DFT results

We ran PBEsol (partly with r2SCAN force constants) + T-matrix on a gadolinium-for-carbon substitution in 3C-SiC (charge state +3, Gd relaxed off-center) (remark: not checked against measurements; the defect's scattering is probably a little low; a weak resonance can come from the cell's size; from a small supercell, whose images affect the defect strongly) and found that its resonant frequency of phonon–defect scattering is 2.5 THz. We ran r2SCAN + T-matrix on Zn on C's site in C (Fd-3m) (charge +1, 3 unpaired electrons) (remark: not checked against measurements; leaves out scattering by the defect's spin or reorientation) and found that its resonant frequency of phonon–defect scattering is 7.0 THz. We ran r2SCAN + T-matrix on hydrogen in an interstitial position in BN (F4̄3m, no. 216) (q = -1) (remark: not checked against measurements; the defect's scattering is probably a little low; a weak resonance can come from the cell's size) and found that its resonant frequency of phonon–defect scattering is 10 THz.